Computed values

DFT-PBEsol gives InAlBP3 (No. 31) a B_0 of 91 GPa.